DFT results

compound	case	theory	remark	result
(101)-oriented α-cristobalite SiO2 with a single-silanol surface concentration of 4.9 × 10¹⁴ cm⁻²	C atom (in a molecule with no bond to the surface; bonded to H, O and 2 C) of intact adsorbed iPrOH, areal coverage of 0.61 per square nanometer	PBEsol ΔSCF on r2SCAN+rVV10 geometries	its lab check passed, but had no case like this	C 1s binding energy (referenced to the vacuum level of the adsorbate-free surface, calibrated to one measured line) 292.53 eV
bare α-Al2O3 (0001) substrate	C atom (bonded to H and 2 C; one of 4 alike) of intact adsorbed benzotriazole, areal coverage of 0.73 per square nanometer	r2SCAN ΔSCF on r2SCAN+rVV10 geometries	its lab check passed, but had no case like this; less sure, as electrons probably drifted into a level that the hole pulls down	C 1s binding energy (referenced to the vacuum level of the adsorbate-free surface, calibrated to one measured line) 290.21 eV
pristine Mo(110)	C atom (bonded to O and 2 C, and to 2 Mo of the surface) of intact adsorbed acetylacetone (enol), areal coverage of 0.89 per square nanometer	PBEsol ΔSCF on r2SCAN+rVV10 geometries	its lab check passed, but had no case like this	EB(C 1s) (EF = 0, calibrated to one experimental line) 286.28 eV
bare β-Si3N4 (0001) surface	C atom (in C2H3O; bonded to O and C, and to N of the surface) of reacted acetic acid (split into C2H3O (on N and Si) and OH (on Si)), areal coverage of 0.67 per square nanometer	r2SCAN ΔSCF on r2SCAN+rVV10 geometries	its lab check passed, but had no case like this; the surface is metastable, as it has a lower form; other products may be lower; less sure, as electrons probably drifted into a level that the hole pulls down	C 1s binding energy (referenced to the vacuum level of the adsorbate-free surface, calibrated to one measured line) 293.94 eV
bare CoSi2(111) slab whose topmost trilayer is Si–Co–Si	C atom (bonded to H and 2 C, and to Si and Co of the surface; one of 6 alike) of intact adsorbed benzene, areal coverage of 0.91 per square nanometer	RPBE ΔSCF on r2SCAN+rVV10 geometries	its lab check passed, but had no case like this	EB(C 1s) (EF = 0, calibrated to one experimental line) 284.83 eV
(2×2)-O/Ru(0001) (0.25 ML, hcp hollow)	C atom (bonded to 3 H and C) of intact adsorbed MeCHO, areal coverage of 0.99 per square nanometer	r2SCAN ΔSCF on r2SCAN+rVV10 geometries	the hole is probably overscreened in this small cell	EB(C 1s) (EF = 0, calibrated to one experimental line) 285.62 eV
pristine Ir(111)	C atom (bonded to 2 H, O and C) of intact adsorbed EtOH, areal coverage of 0.98 per square nanometer	PBEsol ΔSCF on r2SCAN+rVV10 geometries	-	EB(C 1s) (EF = 0, calibrated to one experimental line) 285.90 eV
2×1-reconstructed Si(100) slab with both atoms of every dimer singly H-terminated	C atom (in C7H10Ru; bonded to H, 2 C and Ru; one of 4 alike) of the adsorbed product of the step Si-H* + Ru(EtCp)(dmpd) → Si-Ru(EtCp)* + Hdmpd (dmpd = 2,4-dimethylpentadienyl), areal coverage of 0.85 per square nanometer	r2SCAN ΔSCF on r2SCAN+rVV10 geometries	its lab check passed, but had no case like this; the product may have lower forms	C 1s binding energy (referenced to the vacuum level of the adsorbate-free surface, calibrated to one measured line) 289.72 eV
bare m-HfO2(-111) surface	C atom (in C5HF6O2; bonded to 3 F and C; C-F 1.32 to 1.38 Å, C-C 1.53 Å) of reacted hexafluoroacetylacetone (enol) (split into C5HF6O2 (on Hf) and H (on O)), areal coverage of 0.76 per square nanometer	r2SCAN ΔSCF on r2SCAN+rVV10 geometries	its lab check passed, but had no case like this; other products may be lower; less sure, as electrons probably drifted into a level that the hole pulls down	C 1s binding energy (referenced to the vacuum level of the adsorbate-free surface, calibrated to one measured line) 298.15 eV
clean C54 TiSi2(001) surface	C atom (bonded to 3 H and N; one of 2 alike) of intact adsorbed SiMe3(NMe2), areal coverage of 0.64 per square nanometer	RPBE ΔSCF on r2SCAN+rVV10 geometries	its lab check passed, but had no case like this; the thin slab distorts; the surface is metastable, as it has a lower form; a bond of the surface opens	EB(C 1s) (EF = 0, calibrated to one experimental line) 286.21 eV
bare NiSi(010), in the setting Pnma, whose b is the shortest axis	C atom (bonded to 3 H and N; one of 2 alike) of intact adsorbed SiMe3(NMe2), coverage 0.89 per nm²	r2SCAN ΔSCF on r2SCAN+rVV10 geometries	its lab check passed, but had no case like this; the thin slab distorts; the surface is metastable, as it has a lower form	EB(C 1s) (EF = 0, calibrated to one experimental line) 285.95 eV
gaseous tetramethoxozirconium (Zr(OMe)4)	C atom (bonded to 3 H and O; one of 4 alike), gas phase, single molecule	PBEsol ΔSCF on r2SCAN+rVV10 geometries	its lab check passed, but lacked some of these elements	C 1s BE (vs. E_vac, one-point calibration to experiment) 291.86 eV; ΔBE(C 1s) vs. gas-phase CH4 (reference C bonded to 4 H) 1.02 eV